Simulation summary

crystal & system & theory & remark & result \\
\hline
surface reaction RuCl2(CO)3* → RuCl(CO)3* + Cl* on aluminum-terminated RuAl(100) precovered with 3.7 C2H5/nm² & A = 1.07 nm² & RPBE//rev-vdW-DF2 & the layer rearranges into a higher form than its reference, and a lower one may exist & activation energy from the adsorbed reactant 0.60 eV; energy of the activated complex relative to the reactant in the gas phase -0.67 eV \\
*CH$_{3}$CH(CH$_{3}$)OH → *CH$_{3}$C(CH$_{3}$)OH + *H on Mo(110) predosed with bromine to 5.3 atoms nm⁻² & 1.12 nm² cell & rev-vdW-DF2 & this method missed its lab check on clean surfaces' barriers; the layer rearranges into a higher form than its reference, and a lower one may exist & activation energy from the adsorbed reactant 1.31 eV; energy of the activated complex relative to the reactant in the gas phase 0.55 eV; transition-state destabilisation relative to the clean surface, both energies referenced to the gas (positive = less stable) 0.69 eV \\
reaction CH$_{3}$OH* → CH$_{2}$OH* + H* on Ru(0001) precovered with 1.3 DMPD per nm² & 1.59 nm² cell, dmpd: 2,4-dimethylpentadienyl & optB88-vdW//rev-vdW-DF2 & the same calculation in rev-vdW-DF2 missed its lab check on clean surfaces' barriers & activation energy from the adsorbed reactant 0.79 eV; reverse activation energy relative to the separately adsorbed products 0.98 eV \\
dissociation of cyclo[CH$_{2}$CH$_{2}$CHCHCH]* into CpH* and H* on the Ir(100) surface & - & optB88-vdW//rev-vdW-DF2 & the same calculation in rev-vdW-DF2 missed its lab check & activation energy from the adsorbed reactant 0.19 eV \\
reaction TiCpCl2* → TiCl2* + (Cp)* on Si-terminated TiSi(210) (axes b < c < a) & - & r²SCAN+rVV10//rev-vdW-DF2 & the same calculation in rev-vdW-DF2 missed its lab check; DFT didn't follow the whole path & activation energy from the adsorbed reactant 1.23 eV \\
surface decomposition of CH$_{3}$C(CH$_{2}$)NH$_{2}$* to CH$_{2}$C(CH$_{2}$)NH$_{2}$* + H* on the Al termination of NiAl(100) & - & rev-vdW-DF2 & this method missed its lab check; a much lower path may exist & activation energy from the adsorbed reactant 1.31 eV; energy of the activated complex relative to the reactant in the gas phase -1.26 eV \\
reaction Rh(CH2CHCHCH2)(Cp)* → Rh(cyclo[CCHCHCHCH])(CH2CHCHCH2)* + H* on Rh(211) precovered with 7.3 CO per nm² & 1.78 nm² cell & optB88-vdW//rev-vdW-DF2 & the same calculation in rev-vdW-DF2 missed its lab check on clean surfaces' barriers & activation energy from the adsorbed reactant 1.41 eV; energy of the activated complex relative to the reactant in the gas phase -1.78 eV \\
the reaction CH3Br* → CH3* + Br* on Si-terminated Mo5Si3(110) & - & r²SCAN+rVV10//rev-vdW-DF2 & the same calculation in rev-vdW-DF2 missed its lab check & activation energy from the adsorbed reactant 0.28 eV; energy of the activated complex relative to the reactant in the gas phase -0.41 eV \\